First-principles data

## interstitial O near the interface of monoclinic HfO2(001) on amorphous SiO2, 5.1 Å into the monoclinic HfO2 from interface 2, bonded to 3 Hf + 1 O at charge +2, bonded to 3 Hf at charge -2, Fermi level at the VBM of monoclinic HfO2, against O2 molecules
HSE06 results
remark: one site in one model; not checked against measurements
formation energy (charge +1): 0.73 eV

## gallium zinc oxide (amorphous, 1 Ga per 5 Zn), O atom (bonded to 4 Zn; 3.81 Å from the defect) at an O vacancy with one H 2.3 Å away (charge -1; as H on metal; the missing O was bonded to 1 Ga and 3 Zn; the metals nearest to the vacant site are Zn at 1.3 Å, Ga at 1.5 Å, Zn at 2.0 Å, Zn at 2.4 Å and Zn at 3.5 Å)
r²SCAN results
remark: such values missed their lab check; a learned potential made the glass; metals trap two of the electrons, and in HSE06 such forms are almost never as stable as charge +1
quadrupole coupling C_Q of ¹⁷O: -2.22 MHz
field-gradient asymmetry η: 0.66

## ZrCl3⁻ formation through loss of neutral NiPr2 in DEA to gaseous ZrCl3(NiPr2)
B2GP-PLYP-D3(BJ)//ωB97X-D3(BJ) results
remark: not checked against measurements; a ground state's spin is unsure; spin-contaminated
thermochemical threshold energy at 0 K: 2.86 eV

## interstitial H near the interface of nitrided SiO2 on Si(110), 5.1 Å from interface 2 in a-SiO2, bonded to 1 O for q = +1 and to 1 Si for q = -1
HSE06 results
remark: one site in one model; one charge is only metastable; its depth differs with its charge; this method missed its lab check
transition level above valence band of Si (+1/0): 1.73 eV
transition level below conduction band of Si (+1/0): -0.61 eV
transition level above valence band of amorphous SiO2 (+1/0): 5.30 eV
transition level below conduction band of amorphous SiO2 (+1/0): 2.17 eV
transition level above valence band of Si (0/-1): -0.17 eV
transition level below conduction band of Si (0/-1): 1.29 eV

## amorphous In-Ga oxide (In:Ga = 1:1), O atom (bonded to 1 In and 2 Ga; to 2 In and 1 Ga without the defect; 3.58 Å from the defect) at an O vacancy with one H 3.3 Å away (charge -1; as H on metal; the missing O was bonded to 1 In and 2 Ga; the metals nearest to the vacant site are In at 1.5 Å, Ga at 1.7 Å, Ga at 2.7 Å, Ga at 3.5 Å and In at 3.7 Å)
r²SCAN results
remark: such values missed their lab check; a learned potential made the glass; metals trap two of the electrons, and in HSE06 such forms are almost never as stable as charge +1
quadrupole coupling C_Q of ¹⁷O: 4.01 MHz
field-gradient asymmetry η: 0.31

## amorphous In-Ga-Zn-O (In:Ga:Zn = 1:3:6), O atom (bonded to 2 In and 2 Zn; 3.31 Å from the defect) at an O vacancy holding one H (charge +1; as H on metal; the missing O was bonded to 3 In and 1 Zn; nearest metals In at 2.2 Å, In at 2.5 Å, Zn at 2.5 Å, In at 2.5 Å and In at 3.0 Å)
r²SCAN results
remark: not checked against measurements; a learned potential made the glass; without the cell's charged background, about 0.2 eV higher per unit of positive charge; with the core hole its sign may differ
initial-state O 1s binding-energy shift (relative to its element's mean in the defect-free film): 0.34 eV
initial-state O 1s binding-energy shift (relative to the same atom without the defect): 0.00 eV

## hydroxylated α-Al2O3(0001), with 5.1 terminal OH and 5.1 bridging OH per nm², reaction O-H* + SiH3(NiPr2) → O-SiH3* + HNiPr2 (first ligand exchange), 1.37 nm² cell
r²SCAN+rVV10 results
remark: not checked against measurements
adsorption energy before reaction (negative if bound): -0.75 eV
reaction energy (from the separated reactants to the separated products): -0.88 eV
reaction energy (from the separated reactants to the adsorbed products, before desorption): -1.46 eV
desorption energy of the gaseous product: 0.58 eV

## outward O diffusion at the Ni-terminated (100) surface of δ-Ni2Si, lattice parameters ordered b < a < c, 1.9 atoms nm⁻² O, O moving from its lowest-energy site at 0–2.15 Å depth up to its lowest-energy site on the surface
rev-vdW-DF2 results
remark: not checked against measurements; a whole plane shifted sideways, so it may depend on the slab's size
overall barrier (without zero-point energy): 0.23 eV
zero-point correction to the barrier: -0.03 eV
rate prefactor (300 °C): 9.1e+12 s⁻¹